Computed values

Crystal; System; Functional; Remark; Zero-point energy EZP [eV]
gaseous HfCl(NMe2)2⁺; singlet, cation of: chlorobis(dimethylamido)hafnium; ωB97X-D3(BJ); -; 4.531
gaseous Fe(allyl)2; name: bis(allyl)iron; ωB97X-D3(BJ); -; 3.844
gaseous Mg(NMe2)(OH); name: (dimethylamido)(hydroxo)magnesium; ωB97X-D3(BJ); -; 2.539
gaseous AuMe(C2H4); name: (ethylene)(methyl)gold; ωB97X-D3(BJ); -; 2.451
gaseous TiI2⁺; doublet, cation of: titanium diiodide; ωB97X-D3(BJ); -; 0.047
gaseous SnMe3(OiPr)⁻; doublet, anion of: isopropoxotrimethyltin; ωB97X-D3(BJ); the ion is at best metastable; 5.502
gaseous TaF4(OiPr)⁻; doublet, anion of: tetrafluoro(isopropoxo)tantalum; ωB97X-D3(BJ); -; 2.879
gaseous TaO(NH2)3; name: triamidooxotantalum; ωB97X-D3(BJ); -; 2.131